DFT results

With hybrid DFT (HSE06), we obtain for Sc on Al's site next to a vacancy of Al in wurtzite AlN (space group P63mc) (charge -1, spin 1, about Cs symmetry, nucleus: Sc with 5 N at 1.96 to 2.73 Å, part of the defect, 4.32 Å from the atom with the most spin) (remark: transition-metal guests' couplings missed their lab check) a ⁴⁵Sc principal hyperfine coupling constant (smallest in magnitude) of -0.45 MHz, a ⁴⁵Sc A-tensor principal component of intermediate magnitude of -1.82 MHz, a principal ⁴⁵Sc hyperfine coupling constant (largest in magnitude) of -2.62 MHz and a core spin-polarisation part of the isotropic HFCC of scandium-45 of -0.21 MHz.
With hybrid DFT (HSE06), we obtain for the scandium-hydrogen pair (Sc$_{Zr}$–H$_{i}$) in baddeleyite (ZrO$_2$) (charge -1, spin 1/2, about C1 symmetry, nucleus: Sc with 7 O at 2.09 to 2.23 Å and 1 H at 2.27 Å, part of the defect, 4.18 Å from the atom with the most spin) (remark: transition-metal guests' couplings missed their lab check; this charge is never the stable one) a ⁴⁵Sc principal hyperfine coupling constant (smallest in magnitude) of 0.57 MHz, a ⁴⁵Sc A-tensor principal component of intermediate magnitude of 0.98 MHz, a principal ⁴⁵Sc hyperfine coupling constant (largest in magnitude) of 2.10 MHz and a core spin-polarisation part of the isotropic HFCC of scandium-45 of -0.97 MHz.
Calculations on a substitutional scandium impurity at the hafnium site (Sc$_{Hf}$) in HfSiO$_4$ (space group I4$_1$/amd) (charge 0, spin 1/2, about C1 symmetry, nucleus: Sc with 8 O at 2.08 to 2.71 Å, part of the defect, 2.71 Å from the atom with the most spin) with hybrid DFT (HSE06) (remark: transition-metal guests' couplings missed their lab check; a lower, rearranged state exists) yield a ⁴⁵Sc principal hyperfine coupling constant (smallest in magnitude) of -6.88 MHz, a ⁴⁵Sc A-tensor principal component of intermediate magnitude of -9.82 MHz, a principal ⁴⁵Sc hyperfine coupling constant (largest in magnitude) of -10.2 MHz and a core spin-polarisation part of the isotropic HFCC of scandium-45 of 0.29 MHz.